{"formula": "inward diffusion of O at the Al/Ru-terminated RuAl(110) surface", "case": "1.3 O atoms/nm², from its most stable site on the surface to that up to 2.15 Å deep", "xc": "BEEF-vdW + harmonic transition-state theory on rescaled rev-vdW-DF2 geometries and vibrations", "remark": "not checked against measurements", "log₁₀(k/s⁻¹) at 200 °C": -10.2, "log₁₀(k/s⁻¹) at 300 °C": -6.1, "log₁₀(k/s⁻¹) at 400 °C": -3.2}
{"formula": "O interstitial near the amorphous Al2O3/amorphous InGa3Zn2O8 interface", "case": "d = 6.9 Å from interface 2 into a-InGa3Zn2O8, bonding: 2 O (q = +2), 1 Ga + 2 In (q = -2)", "xc": "TASK", "remark": "one site in one model; a metastable level in HSE06; includes a wider rearrangement of the stack; the defect moves or rebonds away from this site; its depth differs with its charge; the same calculation in HSE06 missed its lab check", "thermodynamic transition level ε(+1/-2) relative to the valence band maximum of amorphous InGa3Zn2O8 [eV]": 0.56}
{"formula": "a shorted capacitor of polar (Pca21) Hf0.5Zr0.5O2 (111) between Pt(111) electrodes", "case": "6 cation planes thick, ordered alloy, fcc Pt strained to fit the film, abrupt single-domain model, polarization counted from cubic fluorite, with 1/2 N added for each outermost cation at its top interface, polarized away from the top interface, at the interface that the polarization points toward", "xc": "r²SCAN+rVV10", "remark": "not checked against measurements; an electrode reconstructed", "N_contacts/A for O(film)–Pt(electrode) [per nm²]": 6.6, "closest O(film)···Pt(electrode) contact [Å]": 2.06, "average O(film)–Pt(electrode) bond length [Å]": 2.12, "N_contacts/A for Hf(film)–Pt(electrode) [per nm²]": 13.3, "closest Hf(film)···Pt(electrode) contact [Å]": 2.85, "average Hf(film)–Pt(electrode) bond length [Å]": 3.27}
{"formula": "Si", "case": "In(Si)-Se(Si) complex, net magnetization 0 μB (q = +1), 1 μB (q = 0)", "xc": "HISS", "remark": "from an extrapolated curve; such barriers missed their lab check, and real ones can be far lower", "classical thermal barrier for electron capture from the 1D configuration-coordinate model, starting charge state +1 [eV]": 0.15}
{"formula": "amorphous In-Ga oxide (In:Ga = 1:1)", "case": "In atom (bonded to 5 O; 3.10 Å from the defect) at an O vacancy holding one H (charge -1; as H on metal; the missing O was bonded to 3 In and 1 Ga; nearest metals Ga at 1.9 Å, In at 2.4 Å, In at 2.6 Å, In at 2.7 Å and In at 3.1 Å)", "xc": "r2SCAN", "remark": "not checked against measurements; a learned potential made the glass; it may ionize in a larger cell; metals trap two of the electrons, and in HSE06 such forms are almost never as stable as charge +1; includes a lasting rearrangement of the glass; without the cell's charged background, about 0.2 eV higher per unit of positive charge; with the core hole its sign may differ", "initial-state chemical shift of the In 1s binding energy from its mean in the defect-free film [eV]": -0.39, "initial-state indium 1s core-electron binding energy minus that of the same atom without the defect [eV]": -0.26}
{"formula": "rock salt Zn0.67Mg0.33O with uncompensated vacancies on 4.17% of the O sites", "case": "unstressed, disorder represented by a single Zn32Mg16O46 quasirandom cell", "xc": "r²SCAN+rVV10", "volume per cation site [Å³]": 18.89}
{"formula": "reaction MoH2Cp2* → MoHCp2* + H* on Mo(110) precovered with 4.6 NH per nm²", "case": "lateral cell area: 1.75 nm²", "xc": "RPBE//rev-vdW-DF2", "remark": "an adsorbate's ring lies on the surface, and has nearly left its metal", "activation energy from the adsorbed reactant [eV]": 0.14}
{"formula": "HfO2", "sg": "Pca2_1, #29", "case": "Si(Hf)-Ta(Hf) complex, defect charge +1, C1 point symmetry", "xc": "HSE06 at r²SCAN's lattice", "remark": "the structure may be metastable in r2SCAN", "mean separation of the defect's silicon atom from 4 neighbouring oxygen atoms [Å]": 1.667}
{"formula": "Si–Si bond cleavage in the silicon cluster model SiH2F-SiH3 by OH⁻ in the presence of N(CH3)4⁺ in aqueous solution", "case": "3 additional explicit water molecules, 1 M preassociated etchant, associative pathway", "xc": "ωB97M-V/C-PCM//B3LYP-D4", "remark": "this method missed its lab check; the change with temperature is unreliable; rough, as its top isn't a saddle", "log₁₀(k_TST/s⁻¹) per bond (80 °C, [preassociated etchant] = 1 M)": 7.0}
{"formula": "amorphous In-Ga-Zn-O (In:Ga:Zn = 1:2:1)", "case": "O atom (bonded to 1 Ga and 2 Zn; 3.53 Å from the defect) at interstitial H (charge +1; as a hydroxyl; nearest metals Ga at 2.3 Å, Ga at 2.6 Å, In at 2.7 Å, Ga at 2.8 Å and In at 3.0 Å)", "xc": "HSE06 on r²SCAN geometries", "remark": "such values missed their lab check; a learned potential made the glass", "¹⁷O QCC (C_Q) [MHz]": 5.03}
{"formula": "GaN(0001) with three Cl for every four top Ga atoms", "case": "one impact of a neutral 25 eV Ar atom, incident at 0° to the surface normal, trajectory 1.42 Å from Cl (height 1.8 Å above the top) and 0.16 Å from Ga (depth 0.1 Å below the top), 0 K slab, snapshot at peak projectile force", "xc": "r²SCAN molecular dynamics", "remark": "one trajectory, not a mean", "force on the bombarding species [eV/Å]": 16.0, "projectile–nearest Ga distance [Å]": 1.80, "instantaneous penetration depth of the projectile from the topmost host atom (negative above it) [Å]": -1.19, "kinetic energy E_kin of the bombarding particle [eV]": 4.78}
{"formula": "CCHCHCHCHC* → CCHCHCHCC* + H* on Ir(111) already carrying 3.9 × 10¹⁴ N adatoms/cm²", "case": "lateral cell area: 1.03 nm²", "xc": "optB88-vdW//rev-vdW-DF2", "remark": "the same calculation in rev-vdW-DF2 missed its lab check on clean surfaces' barriers; the layer rearranges into a higher form than its reference, and a lower one may exist", "activation energy from the adsorbed reactant [eV]": 1.52}
{"formula": "β-Si3N4(0001) with 6.0 × 10¹⁴ OH/cm² and 6.0 × 10¹⁴ NH/cm²", "case": "etch step (*N)Si(OH)3 + H2O(g) → *NH + Si(OH)4(g) (H2O breaking the last Si-N back bond; once the site has reacted with 2 H2O), 1.50 nm² slab model", "xc": "transition-state theory on HSE06-D3(BJ)//r²SCAN+rVV10", "remark": "r2SCAN+rVV10 missed its lab check on barriers; the reference surface relaxed to a lower form; the surface is metastable, as it has a lower form", "base-10 logarithm of the reaction rate in s⁻¹ per unoccupied site, starting from the gaseous reactant at 1 Torr and 25 °C": -21.2, "base-10 logarithm of the reaction rate in s⁻¹ per unoccupied site, starting from the gaseous reactant at 1 Torr and 250 °C": -11.5, "base-10 logarithm of the reaction rate in s⁻¹ per unoccupied site, starting from the gaseous reactant at 1 Torr and 600 °C": -6.2, "base-10 logarithm of the first-order rate constant in s⁻¹ for reaction of the adsorbed reactant at 25 °C": -19.9, "base-10 logarithm of the first-order rate constant in s⁻¹ for reaction of the adsorbed reactant at 250 °C": -6.1, "base-10 logarithm of the first-order rate constant in s⁻¹ for reaction of the adsorbed reactant at 600 °C": 1.3}
{"formula": "the gas-phase protolysis Ir(hfac)(CO)2 + HCl → IrCl(CO)2 + Hhfac", "case": "Hhfac: hexafluoroacetylacetone (enol), hfac: hexafluoroacetylacetonate", "xc": "transition-state theory with Eckart tunneling on r²SCAN-D4//ωB97X-D3(BJ)", "remark": "the same calculation in ωB97M-V missed its lab check on rates", "log10 of the high-pressure-limit rate constant (cm³ molecule⁻¹ s⁻¹) at 100 °C": -23.6, "log10 of the high-pressure-limit rate constant (cm³ molecule⁻¹ s⁻¹) at 200 °C": -21.3, "log10 of the high-pressure-limit rate constant (cm³ molecule⁻¹ s⁻¹) at 300 °C": -19.8, "log10 of the high-pressure-limit rate constant (cm³ molecule⁻¹ s⁻¹) at 400 °C": -18.7}
{"formula": "W2N", "sg": "I41/amd", "case": "free-standing 0.8 nm diameter [100] nanowire, 18 atoms per repeat, as W12N6, 300 K, current along the wire", "xc": "RPBE on rescaled r²SCAN geometries", "remark": "not checked against measurements; partly reconstructed from the ideal cut", "ballistic conductance for a Fermi level shift of -0.2 eV [G₀]": 4.99, "ballistic conductance for a Fermi level shift of -0.1 eV [G₀]": 5.79, "ballistic conductance for a Fermi level shift of +0.1 eV [G₀]": 4.92, "ballistic conductance for a Fermi level shift of +0.2 eV [G₀]": 3.88}
{"formula": "amorphous In-Ga-Zn-O (In:Ga:Zn = 3:1:1)", "case": "In atom (neighbours O at 2.16, 2.22, 2.29, 2.30 and 2.36 Å; H at 1.80 Å; nearest metal In at 3.29 Å; 1.8 Å from the defect) at interstitial H (charge -1; as H on metal; nearest metals In at 1.8 Å, In at 2.2 Å, In at 2.8 Å, Ga at 3.6 Å and In at 3.6 Å)", "xc": "LAK on r²SCAN geometries", "remark": "such values missed their lab check, which had only other elements; a learned potential made the glass; the structure isn't a minimum in HSE06; usually not the lowest form at this charge; includes a lasting rearrangement of the glass", "¹¹⁵In C_Q [MHz]": -320, "EFG tensor asymmetry": 0.54}
{"formula": "the reaction (CH3)3CNH2* → CH3C(CH2)(CH3)NH2* + H* on Ru(0001) precovered with 1.3 hfac per nm²", "case": "1.59 nm² cell, hfac: hexafluoroacetylacetonate", "xc": "harmonic transition-state theory on RPBE//rev-vdW-DF2", "remark": "any barrier to entering the layer is left out; may be too fast, as any rise to the separated fragments isn't counted", "log10 γ (reaction probability per gas-phase collision with the surface, no blocking by the layer, 300 °C)": -6.9}
{"formula": "amorphous In-Ga-O with In:Ga = 1:5", "case": "Ga atom (neighbours O at 1.85, 1.91, 1.92, 1.93 and 2.11 Å; nearest metal Ga at 2.82 Å; 4.23 Å from the defect) at an O vacancy (charge +1; the missing O was bonded to 1 In and 2 Ga; nearest metals In at 2.1 Å, Ga at 2.2 Å, Ga at 2.4 Å, Ga at 2.8 Å and Ga at 2.8 Å)", "xc": "HSE06 on r²SCAN geometries", "remark": "a learned potential made the glass; this form is never the stable one in HSE06", "s-projected atomic spin population (PAW sphere) [electrons]": 0.002, "p component of the local spin magnetization in the PAW sphere [electrons]": 0.002, "d-orbital spin population in the atom's PAW sphere [electrons]": 0.001}
{"formula": "wurtzite AlN", "sg": "P63mc", "case": "B on Al's site next to S on N's site, charge 0, spin 1/2, about Cs symmetry, nucleus: Al with 4 N at 1.87 to 1.93 Å, 3.09 Å from the atom with the most spin, mean of 2 alike", "xc": "HSE06", "remark": "this charge is never the stable one; the sign means little, as η is near 1", "e²qQ/h of ²⁷Al [MHz]": 1.61, "asymmetry parameter of the electric-field-gradient (EFG) tensor": 0.94}
{"formula": "one Sc atom on free-standing monolayer 1H-WS2 with two neighbouring S vacancies in the upper face", "xc": "rev-vdW-DF2 on r²SCAN+rVV10 geometries", "remark": "the same calculation in r2SCAN+rVV10 missed its lab check", "−ΔE_ads at the most stable site, relative to the free atom [eV]": 4.84, "energy of the transition state for crossing the sheet, with the free atom as zero [eV]": 0.22, "most favourable site energy, adatom on the perfect sheet taken as zero [eV]": -3.03, "energy of the penetration transition state referenced to the adatom on the pristine sheet [eV]": 2.03}
{"formula": "AlTa2C", "sg": "P6_3/mmc, #194", "case": "Si(Al) defect", "xc": "RPBE on r²SCAN geometries", "remark": "not checked against measurements", "solution energy of Si relative to bulk Si and bulk Al [eV]": 0.27}
{"formula": "WN", "sg": "Pm-3m, #221", "case": "interstitial Be diffusion", "xc": "RPBE on r²SCAN geometries", "remark": "not checked against measurements", "migration barrier in all three dimensions [eV]": 5.65, "transition-state solution energy of Be, highest saddle, vs. elemental bulk Be [eV]": 4.91}
{"formula": "MgO(111) hydroxylated to 13.1 bridging OH per nm²", "case": "band of the C-H stretch of CH3 bonded to N (mixed with the antisymmetric C-H stretch of CH3 bonded to N; the 2nd highest in wavenumber of 3 such; 5 modes per cell) at the reacting site after the step O-H* + Hf(NMe2)4 → O-Hf(NMe2)3* + HNMe2, A_cell = 0.9 nm²", "xc": "r²SCAN+rVV10", "remark": "such values missed their lab check in r2SCAN+rVV10; the product may have lower forms", "intensity-weighted mean harmonic frequency [cm-1]": 2935, "anharmonicity-corrected wavenumber (Morse model) [cm-1]": 2804, "harmonic frequency ω of the deuterated analog (D for H) [cm-1]": 2165}
{"formula": "adsorbed CCCC(CF)O → adsorbed CCCC(C)O + adsorbed F on θ-CuAl2(101) with Al/Cu termination", "xc": "harmonic transition-state theory on RPBE//rev-vdW-DF2", "remark": "the surface itself rearranges; the barrier may be far too high, as the top wasn't joined to the reactant; no saddle, as the path falls straight to the products", "decadic logarithm of the forward rate coefficient in s⁻¹ at 200 °C": 6.3, "decadic logarithm of the forward rate coefficient in s⁻¹ at 300 °C": 7.5, "decadic logarithm of the forward rate coefficient in s⁻¹ at 400 °C": 8.4}
{"formula": "amorphous In-Ga-Zn-O (In:Ga:Zn = 1:3:2)", "case": "O atom (of a hydroxyl; neighbours Ga at 1.88 Å (which has 5 O), Zn at 1.96 Å (4 O); H at 1.002 Å; 1.0 Å from the defect) at interstitial H (charge +1; as a hydroxyl; nearest metals Zn at 2.3 Å, Ga at 2.3 Å, Zn at 2.8 Å, Ga at 2.9 Å and Ga at 3.0 Å)", "xc": "r²SCAN with half a core hole", "remark": "such values missed their lab check; a learned potential made the glass; includes a lasting rearrangement of the glass", "E_onset(with defect) − E_onset(without defect) for the same atom's O K-edge absorption [eV]": 1.44, "change in oxygen K-edge X-ray absorption centroid energy from that of the same atom without the defect [eV]": 1.15}
{"formula": "HfZrO4", "sg": "Pc", "case": "La on Zr's site next to Sr on Hf's site, polar orthorhombic phase, Hf and Zr in alternate (001) planes, charge -1, atom: O with 1 O at 1.49 Å, 1 Hf at 2.10 Å, 1 Sr at 2.40 Å, 1 La at 2.53 Å and 1 Zr at 2.56 Å, 2.4 Å from the defect", "xc": "r²SCAN ΔSCF", "remark": "such values missed their lab check", "O 1s core-level shift relative to the same site in the perfect crystal [eV]": 2.58, "O 1s binding energy minus its site-averaged value in the defect-free lattice [eV]": 2.36, "initial-state O 1s binding-energy shift with respect to the corresponding site in the pristine crystal [eV]": 2.47, "final-state relaxation contribution to the O 1s BE shift from the perfect-lattice value at the same site [eV]": 0.11}
{"formula": "adsorbed SiF3 on tetragonal WSi2(112) (Si termination, 9.6 F/nm² preadsorbed)", "case": "lateral cell area: 1.24 nm²", "xc": "rev-vdW-DF2", "remark": "this method missed its lab check on clean surfaces; the surface itself rearranges; the layer rearranges into a higher form than its reference, and a lower one may exist; an adsorbed state may be short-lived; may include a further rebuilding of the surface", "E_f [HF(g)/SiH4(g)/H2(g) reference] [eV]": -3.57, "ΔE_ads relative to the clean surface (positive = weaker adsorption) [eV]": 1.08}
{"formula": "the reaction WCl6(g) + 3 HCHO(g) → W(s) + 3 CO(g) + 6 HCl(g)", "xc": "ωB97M-V with measured sublimation enthalpies", "remark": "this method missed its lab check", "enthalpy of reaction at 298 K [eV]": -0.44}
{"formula": "gas-phase dissociation La(NH2)(NMe2)2⁺ → La(NMe2)2⁺ + NH2", "xc": "ωB97M-V//ωB97X-D3(BJ)", "remark": "not checked against measurements", "energy change on dissociation at 0 K [eV]": 1.95}
{"formula": "amorphous In-Ga-O with In:Ga = 3:1", "case": "nearest metal to an H on metal at interstitial H (charge -1)", "xc": "r2SCAN", "remark": "such values missed their lab check, which had only other elements; a learned potential made the glass; some sites may ionize in a larger cell; some sites aren't minima in HSE06; some sites include a lasting rearrangement of the glass; most sites probably have a lower form", "26-site mean of the magnitude of C_Q = eQV_zz/h for In-115 where the atom in question is In [MHz]": 241, "lowest absolute value of C_Q(¹¹⁵In) across 26 sites occupied by indium [MHz]": 86, "¹¹⁵In nuclear quadrupole coupling constant C_Q (absolute value, maximum over 26 indium sites) [MHz]": 534, "¹¹⁵In NQCC (C_Q) magnitude scatter (1σ, N = 26 In sites) [MHz]": 93, "magnitude of the ¹¹⁵In quadrupole coupling constant C_Q (e²qQ/h), mean of 10 sites bonded to 4 O and 1 H [MHz]": 300, "magnitude of the ¹¹⁵In quadrupole coupling constant C_Q (e²qQ/h), mean of 14 sites bonded to 5 O and 1 H [MHz]": 202}
{"formula": "O interstitial near the amorphous HfO2/amorphous Al2O3 interface", "case": "in a-Al2O3, 1.7 Å from interface 1, nearest neighbours 2 Al + 1 Hf (q = +2) and 3 Al (q = -2), EF at the top of the a-HfO2 valence band, vs. O2 molecules", "xc": "HISS", "remark": "one site in one model; its depth differs with its charge; not checked against measurements", "formation energy for a defect charge of -1 [eV]": 3.90}
{"formula": "amorphous In-Ga-Zn-O (In:Ga:Zn = 2:3:1)", "case": "Zn atom (bonded to 4 O; 3.92 Å from the defect) at an O vacancy (charge 0; the missing O was bonded to 2 In, 1 Ga and 1 Zn; nearest metals Zn at 1.4 Å, In at 1.8 Å, In at 2.3 Å, Ga at 2.7 Å and Ga at 3.8 Å)", "xc": "HSE06 on r²SCAN geometries", "remark": "such values missed their lab check; a learned potential made the glass", "⁶⁷Zn quadrupolar coupling constant C_Q [MHz]": 15.5}